{"formula": "reaction Al(CH3CH(CH2)CH3)2(dmap)* → Al(CH3CH(CH2)CH3)2* + dmap* on Al/Ni-terminated NiAl(110)", "case": "dmap: 1-dimethylamino-2-propoxide", "xc": "optB88-vdW//rev-vdW-DF2", "remark": "the same calculation in rev-vdW-DF2 missed its lab check; only an estimate, as no saddle converged", "activation energy from the adsorbed reactant [eV]": 0.85, "ETS − E(gas-phase reactant) [eV]": -1.18}
{"formula": "TiSi2", "sg": "Fddd", "case": "N trapped at a vacancy of Si, N next to 1 Si and 3 Ti", "xc": "DFT (r2SCAN)", "remark": "rough, from a coarse k-mesh", "relaxation volume ΔV_rel [Å³]": 2.2}
{"formula": "silicon", "case": "Sc interstitial, charge +2, spin 1/2, about C3v symmetry, nucleus: Si with 4 Si at 2.33 to 2.48 Å and 1 Sc at 2.49 Å, 2.49 Å from the atom with the most spin", "xc": "hybrid DFT (HSE06)", "spin-up minus spin-down electron count in the atom's Voronoi cell [electrons]": 0.024, "atomic s spin population ρs (PAW sphere) [electrons]": 0.006, "p-projected spin magnetization within the atom's PAW sphere [electrons]": -0.005, "d contribution to the site's PAW-sphere spin magnetisation [electrons]": 0.008}
{"formula": "interstitial H in a stack of orthorhombic Hf0.5Zr0.5O2 between W(001) electrodes with 6.0 more O per nm²", "case": "3.1 angstrom beneath interface no. 2 within the electrode, 7.5×10¹³ per square centimetre", "xc": "DFT-PBEsol", "remark": "one site in one model", "charge state of the H atom by Bader charge partitioning [e]": -0.50}
{"formula": "the gas-phase ligand exchange Al(CH3)2Cl + AlI3 → Al(CH3)ClI + Al(CH3)I2", "xc": "ωB97M-V//ωB97X-D3(BJ)", "remark": "not checked against measurements", "ΔH_rxn at 298 K [kJ mol⁻¹]": -12.9, "ΔGr at 1 bar and 100 °C [kJ mol⁻¹]": -24.5, "ΔGr at 1 bar and 200 °C [kJ mol⁻¹]": -27.8, "ΔGr at 1 bar and 300 °C [kJ mol⁻¹]": -31.1, "ΔGr at 1 bar and 400 °C [kJ mol⁻¹]": -34.5}
{"formula": "HfO₂ (monoclinic, P21/c)", "case": "in-plane cell vectors of the polar phase's (011) plane scaled by +2% biaxial strain, own orientation of lowest energy", "xc": "DFT (r2SCAN)", "remark": "not checked against measurements", "ΔE relative to the polar Pca2_1 film [meV per formula unit]": 31.1}
{"formula": "rock-salt lutetium monotelluride", "case": "r2SCAN-relaxed structure", "xc": "r2SCAN + Boltzmann transport with a constant mean free path", "remark": "this method missed its lab check; without dispersion, so weakly bound layers or chains may lie too far apart; the lattice has imaginary phonons at 295 K in one or more functionals", "ordinary Hall effect (OHE) coefficient at 295 K (weak field, negative for electrons) [×10⁻¹⁰ m³/C]": -2.69}
{"formula": "CH_S in free-standing monolayer 1T-HfS₂", "xc": "r2SCAN+rVV10", "remark": "such values missed their lab check", "E(+2/+1) - E_VBM [eV]": -0.85, "E_CBM - E(+2/+1) [eV]": 2.47, "ε(+2/+1) vs. vacuum [eV]": -7.55, "E(+1/-1) - E_VBM [eV]": 0.42, "E_CBM - E(+1/-1) [eV]": 1.20, "ε(+1/-1) vs. vacuum [eV]": -6.28}
{"formula": "a-InGaZnO₄ (low density, 5.53 g/cc)", "case": "O atom (bonded to 1 In, 1 Ga and 2 Zn; 2.59 Å from the defect) at an O vacancy holding one H (charge -1; as H on metal; the missing O was bonded to 2 In, 1 Ga and 1 Zn; nearest metals Zn at 1.9 Å, Ga at 2.0 Å, In at 2.6 Å, In at 2.8 Å and Ga at 3.2 Å)", "xc": "LAK on r2SCAN geometries", "remark": "such values missed their lab check; a learned potential made the glass; metals trap two of the electrons, and in HSE06 such forms are almost never as stable as charge +1; the sign means little, as η is near 1", "¹⁷O quadrupolar coupling constant C_Q [MHz]": 3.11}
{"formula": "N on O's site in amorphous In-Ga-Zn oxide (In:Ga:Zn = 1:3:2)", "case": "at an O site originally bonded to Ga at 1.84 Å, Zn at 1.98 Å, Ga at 2.01 Å, Zn at 2.16 Å, Fermi level at the conduction band minimum, against ½N2 and ½O2", "xc": "DFT (r2SCAN)", "remark": "a learned potential made the glass; not checked against measurements, and a related check on crystals missed; one site in one model", "E_f (q = +1) [eV]": 5.12, "E_f (q = -1) [eV]": 3.44}
{"formula": "amorphous SiO₂ surface with an OH density of 4.1 nm⁻²", "case": "full inhibitor layer of (dimethylamino)trimethylsilane (bound by SiMe3(NMe2) + H* → SiC3H9* + C2H7N), lateral cell area 1.45 nm², 2.8 molecules per square nanometre", "xc": "r2SCAN+rVV10", "remark": "one patch of a glass that a learned potential made; the slab has a lower form", "⟨d(Si–O)⟩ for bonds to the surface [angstrom]": 1.67, "mean Q_Bader of a molecule's largest adsorbed fragment [e]": 0.87, "Δμ per cell vs. the uninhibited surface (positive for positive end outward) [e Å]": 0.55}
{"formula": "ferroelectric Pca2_1 ZrO₂(001) film sandwiched between Ru(0001) electrodes under short-circuit conditions", "case": "single-domain film of 8 cation planes, atomically sharp contacts to hcp ruthenium strained to match it, polarization with respect to the cubic fluorite phase", "xc": "PBEsol with a finer k-mesh on r2SCAN+rVV10 geometries", "remark": "the same calculation in r2SCAN+rVV10 missed its lab check; the electrode is strained by up to 5.5%; includes any change in the interface's bonding", "ΔφBn on switching P from pointing toward the electrode to pointing away from it [eV]": -0.17}
{"formula": "zinc-blende GaP", "sg": "F-43m", "case": "vacancy of P, charge -2, spin 1/2, about C2 symmetry, nucleus: Ga with 4 P at 2.37 to 2.39 Å, 4.26 Å from the atom with the most spin, mean of 2 alike", "xc": "hybrid DFT (HSE06)", "remark": "this charge is never the stable one; the isotropic part lacks core polarization", "isotropic hf interaction constant a of ⁶⁹Ga [MHz]": 179, "axial hyperfine coupling constant b of ⁶⁹Ga (with A∥ = a + 2b) [MHz]": 5.77}
{"formula": "Ta₂Be", "sg": "I4/mcm, No. 140", "xc": "r2SCAN + SOC + Boltzmann transport", "remark": "the same calculation in r2SCAN missed its lab check; the mean free path is too short for Boltzmann transport to be reliable", "a-axis phonon-limited resistivity at 295 K [μΩ·cm]": 39.5, "electron-phonon resistivity at 295 K along [001] [μΩ·cm]": 25.3, "direction-averaged phonon-limited resistivity at 295 K [μΩ·cm]": 33.3}
{"formula": "cleavage of the Si–O bond by aqueous F⁻ in the Si(OH)₃-OSi(OH)₃ cluster model of SiO₂", "case": "1 M etchant, 4 more waters treated explicitly, associative channel", "xc": "LC-ωPBE-D3(BJ)/SMD//B3LYP-D4", "remark": "this method missed its lab check; the change with temperature is unreliable", "log10 of the Eyring rate constant per bond (s⁻¹) at 80 °C and 1 M etchant": 2.6}
{"formula": "porous carbon-doped oxide (SiCOH) with a methyl-to-silicon ratio of 2:3 (Si₂₇C₁₈O₄₅H₅₄ supercell)", "case": "one CO2 molecule, most stable location in one simulation box, center-to-nearest-atom distance in undisturbed glass: 2.99 Å, shortest contact: O···H 2.53 Å", "xc": "r2SCAN on r2SCAN+rVV10 geometries", "remark": "not checked against measurements; the glass is a bond-switching model", "ΔE_sol (free gas → dissolved state, negative if exothermic) [eV]": -0.24}
{"formula": "α-calcium fluoride", "case": "N interstitial, dopant-favourable growth limit, μ_N − μ_N(elemental) = -1.03 eV", "xc": "r2SCAN with HSE06 band edges", "remark": "a lower state may be missing; an unsure finite-size correction; not checked against measurements", "charge-state +3 formation energy (EF at the VB maximum) [eV]": 2.42}
{"formula": "F⁻ production by DEA to gas-phase MnF₂ with MnF as the neutral fragment", "xc": "ωB97M-V//ωB97X-D3(BJ)", "remark": "not checked against measurements", "minimum energy thermochemically required for the reaction at 0 K [eV]": 2.25}
{"formula": "intralayer Se interstitial in freestanding monolayer 2H-WSe₂ under 2% biaxial compressive strain", "xc": "hybrid DFT (HSE06)", "remark": "the same atoms are lower as another defect; such sites, shapes and spins missed their lab check", "total spin magnetisation (q = +2) [Bohr magnetons]": 0.0, "total spin magnetisation (q = +1) [Bohr magnetons]": 1, "total spin magnetisation (q = -2) [Bohr magnetons]": 2}
{"formula": "the reaction SiI3CH2CHCH2* → CH2CHCH2* + SiI3* on Si-terminated CoSi2(111)", "xc": "rev-vdW-DF2", "remark": "not checked against measurements", "reaction energy at infinite separation of the adsorbed species [eV]": -0.94}
{"formula": "a-In–Ga–Zn–O with cation ratio In:Ga:Zn = 1:3:6", "case": "Ga atom (neighbours O at 1.85, 1.88 and 1.92 Å; H at 1.56 Å; nearest metal Zn at 2.88 Å; 1.56 Å from the defect) at interstitial H (charge -1; as H on metal; nearest metals Ga at 1.6 Å, Zn at 2.1 Å, In at 2.7 Å, Zn at 3.2 Å and Ga at 3.3 Å)", "xc": "DFT (r2SCAN)", "remark": "not checked against measurements; a learned potential made the glass; usually not the lowest form at this charge; includes a lasting rearrangement of the glass; without the cell's charged background, about 0.2 eV higher per unit of positive charge; with the core hole its sign may differ", "initial-state Ga 1s core-level shift (CLS) from the mean Ga binding energy in the defect-free film [eV]": 0.27, "Ga 1s BE shift (initial state only, same atom, defective minus pristine) [eV]": -0.04}
{"formula": "the gas-phase reaction [LuF3]2 → 2 LuF3", "xc": "r2SCAN-D4//PBE0-D3(BJ)", "remark": "not checked against measurements", "dissociation enthalpy at 298 K [kJ mol⁻¹]": 276.3}
{"formula": "O_i in a-In-Ga-O (In:Ga = 1:5)", "case": "at a site where it rests at charge 0 as a peroxide ion, with O bonded to Ga at 1.94 Å, Ga at 1.95 Å, and O bonded to Ga at 1.94 Å, Fermi level at the conduction band minimum, against ½O2", "xc": "DD-PBE0", "remark": "a learned potential made the glass; not checked against measurements, and a related check on crystals missed; one site in one model", "E_f (q = 0) [eV]": 1.15}
{"formula": "wurtzite-type GaN(0001) layer contacted on both sides by grounded MoSi₂(110) electrodes", "case": "8 cation planes thick, tetragonal MoSi2 strained to fit the film, single domain", "xc": "r2SCAN+rVV10", "remark": "not checked against measurements; the electrode is strained by up to 5.8%; an electrode reconstructed; an interface reacted", "Pz(mid-film structure) − Pz(layered hexagonal) at zero field [μC cm⁻²]": 135.2, "electric displacement at the centre of the film [μC cm⁻²]": 137.1, "out-of-plane strain at the film center relative to bulk with the same in-plane lattice parameters [%]": 0.0}